PET-MAD-S 1.6 (machine-learned potential) gives AgLa2Y (I-4m2) a V/N of 29.4 Å3/atom.
PBEsol predicts that Pb4SSe2Te (P4/mmm) (-1% biaxial strain parallel to (001)) (remark: without LO-TO splitting) has an ω_max(Γ) of 179 1/cm.
r²SCAN gives TiW4C5 (P-6m2) a spin polarization around the Fermi energy of 29.88 %.
GFN1-xTB (tight binding) gives AlAg8 (I4/mmm) (+3% biaxial strain parallel to (110)) an elastic strain energy of 3.739 meV per atom and a mean in-plane stress σ∥ (positive = tensile) of 1.167 GPa.
r²SCAN gives Al2CuCo (Pmc21) a formation energy per atom of -0.27 eV/atom.
LDA gives IrCu3 (Pmmm) a density of states N(E) averaged over approximately EF ± 0.2 eV of 0.697 states/eV per atom and a ⟨vF⟩ of 4.534 10⁵ m/s.
r²SCAN gives HgCu2Te2 (Pmmn) a V/N of 22.3 Å3/atom.
MACE-MPA-0 (machine-learned potential) predicts that Al3LuO6 (R3) has a bulk modulus B of 192 GPa.
r2SCAN+rVV10 gives PtPdNi4 (F-43m) a net magnetic moment μ of 0.57 μB/atom.
BEEF-vdW predicts that Sn4CuPd2 (R-3m) (at 3 gigapascals) has a density of states N(E) averaged over approximately EF ± 0.2 eV of 0.390 states/eV per atom.
vdW-DF2 gives Sc3Mg5 (I4/mmm) a density of states N(E) averaged over approximately EF ± 0.2 eV of 0.951 states/eV per atom.
HSE06 predicts that Ag3Pd4 (I4/mmm) has a formation energy per atom of -0.09 eV/atom.
r²SCAN predicts that LaScNi2Sn2 (P-3m1) (at 2 GPa) has a ΔV/V0 of -2.101 %.
M06 predicts that Ga3InSbAs3 (Amm2) (at 1 gigapascals) has a theoretical bandgap of 1.17 eV.
PBEsol predicts that SnInCu (P42/mmc) (lattice fixed to that of AuInSn) has a density of states N(E) averaged over approximately EF ± 0.2 eV of 0.390 states/eV per atom, a Drude plasma energy ħω_p averaged over directions of 7.298 eV, a basal-plane Drude plasma energy ħω_p of 7.388 eV, an intraband plasma energy for polarisation parallel to the c axis of 7.115 eV, a bulk resistivity × MFP, directional mean of 10.53 10⁻¹⁶ Ω m² and an ab-plane ρ × λ of 10.24 10⁻¹⁶ Ω m².
PBEsol gives Rb2YH5 (I4mm) (remark: without LO-TO splitting) an ω_max(Γ) of 1310 1/cm.